Simulation summary

Q: What does r²SCAN give for the Ti-N pair (Ti on Cu's site and interstitial N) in Cu in Fm-3m (108-site supercell) (remark: not checked against measurements; only an order of magnitude, with no vibrational entropy)?
A: The common logarithm of the equilibrium pair formation constant at 100 °C (pairs over the product of unbound solutes, each normalised per host atom, at infinite dilution) is 20.7 and the common logarithm of the equilibrium pair formation constant at 400 °C (pairs over the product of unbound solutes, each normalised per host atom, at infinite dilution) is 11.8.